crystal & space group & method & result \\
\hline
RuNi$_{3}$Y$_{4}$ & P4/mmm & r2SCAN meta-GGA & elastic constant (C11) 178 GPa; elastic constant (C12) 51.7 GPa; elastic constant (C13) 59.7 GPa; elastic constant (C33) 163 GPa; elastic constant (C44) 36.8 GPa; elastic constant (C66) 35.3 GPa \\
PdPt2Zn & Cmmm & r2SCAN meta-GGA & elastic constant (C11) 328 GPa; elastic constant (C12) 187 GPa; elastic constant (C13) 145 GPa; elastic constant (C22) 264 GPa; elastic constant (C23) 189 GPa; elastic constant (C33) 309 GPa \\